{"formula": "tetragonal Mg2HfV", "sg": "P4/nmm", "xc": "r2SCAN meta-GGA", "formation energy per atom [eV atom⁻¹]": 0.0}